Computed values

Q: What does r2SCAN give for the near-interfacial C_Si defect with H incorporated in Si₄O₅N₂-on-Si(001) (Si side of interface 1, d = 3.5 Å) (remark: one site in one model; this method missed its lab check)?
A: The C-H bond distance, charge state 0 is 1.119 Å, the carbon–hydrogen harmonic stretching wavenumber, charge state 0 is 2584 cm^-1, the anharmonic C-H stretch vibration wavenumber, q = 0 is 2216 cm^-1, the harmonic ν̃(C–D) for defect charge 0 is 1898 cm^-1 and the anharmonic ν(C-D), q = 0 is 1711 cm^-1.

Q: What does r2SCAN give for a C dangling bond (backed by three Si) with added H near the interface of nitrided SiO2 on 4H-SiC(11-20) (site 0.8 Å into 4H-SiC from slab interface 1) (remark: one site in one model; this method missed its lab check)?
A: The C-H bond distance, charge state 0 is 1.099 Å, the carbon–hydrogen harmonic stretching wavenumber, charge state 0 is 3021 cm^-1, the anharmonic C-H stretch vibration wavenumber, q = 0 is 2904 cm^-1, the harmonic ν̃(C–D) for defect charge 0 is 2218 cm^-1 and the anharmonic ν(C-D), q = 0 is 2155 cm^-1.